DFT results

SiC (space group Pmc21) (element: Si) was studied in DFT (r2SCAN), where its average Si 2p3/2 screening shift equals 0.79 eV.